Computed values

[LAK] ordered Zr₀.₅Ti₀.₅O₂ in P2₁, bismuth dopant on a titanium site, 1 out of 4: net spin moment of the cell = 0.994 μB, largest spin moment on one atom = 0.166 μB
[SCAN] geikielite (MgTiO3) in R-3, Al substituting for Mg, 1 in 8: net spin moment of the cell = 1 μB, largest spin moment on one atom = 0.149 μB
[hybrid DFT (HSE06)] ordered CdS₀.₂₅Se₀.₂₅Te₀.₅ in Pm, antimony dopant on a sulfur site, 1 out of 4 (remark: doubtful): net spin moment of the cell = 1 μB
[r2SCAN+D3(BJ)] β-bismuth monoiodide, lead dopant on a bismuth site (5-fold site), 1 out of 12 (remark: doubtful: the moment doesn't fit the electron count, so bands are partly filled on this k-mesh): net spin moment of the cell = 0.526 μB, largest spin moment on one atom = 0.202 μB
[DFT (r2SCAN)] α-lithium aluminum hexahydride, mercury dopant on an aluminum site (site 2 of 2), 1 out of 4: net spin moment of the cell = 1 μB, largest spin moment on one atom = 0.111 μB
[DFT (PBE)] CuAlCr4S8 in I-4m2, Sn substituting for Cr, 1 in 8: net spin moment of the cell = 20 μB, largest spin moment on one atom = 2.666 μB
[DFT (PBEsol)] GePtZr in F4̄3m, silver dopant on a platinum site, 1 out of 8 (remark: doubtful): net spin moment of the cell = 0.265 μB, largest spin moment on one atom = 0.013 μB
[rev-vdW-DF2] 2H graphite (carbon), neutral vacancy (site 1 of 2), 36-site supercell (remark: doubtful: the moment doesn't fit the electron count, so bands are partly filled on this k-mesh): net spin moment of the cell = 0.746 μB, largest spin moment on one atom = 0.128 μB
[DFT (PBEsol)] rhombohedral barium titanate, neutral missing titanium atom, 35-site supercell (remark: doubtful): net spin moment of the cell = 4.001 μB
[DFT (r2SCAN)] KBa3Ru2O9 in P63/mmc, neutral O interstitial, 30-atom cell: net spin moment of the cell = 8 μB, largest spin moment on one atom = 1.319 μB
[mBJ] pyrite-type magnesium fluoride, oxygen dopant on a fluorine site, 1 out of 16: net spin moment of the cell = 1 μB, largest spin moment on one atom = 0.780 μB
[PBE+D2] Ga₂InN₆Sc₃ in Cm, neutral missing scandium atom (site 2 of 3), 24-site supercell (remark: doubtful: the moment doesn't fit the electron count, so bands are partly filled on this k-mesh): net spin moment of the cell = 1.654 μB, largest spin moment on one atom = 0.345 μB